Simulation summary

CaMo₂O₈Sr (I4̄) by r²SCAN → static dielectric constant 10.4
CaGeO₃ (Pm3̄m), at the lattice parameters of CaSiO₃ by r²SCAN → static dielectric constant 17.6 [experiment: CaGeO3 (perovskite, Pnma): static permittivity 25 (approximate, decompressed high-pressure phase, infrared reflectivity)]
AsBa₄Cl₅ (Immm) by r2SCAN+D3(BJ)-ATM → static dielectric constant 9.0
Br₆SrTh (R3̄), biaxially strained by -1% in the (0001) plane by r²SCAN → static dielectric constant 7.3
NaH2N (Pmmn) by r²SCAN → static dielectric constant 18.6
AgLaOSe (P4/nmm) by r²SCAN → static dielectric constant 21.8
HgMg₃Te₄ (P4̄3m) by GGA-PBEsol (remark: doubtful) → static dielectric constant 10.7
Ga₄O₈Si (C2/m) by r²SCAN → static dielectric constant 10.6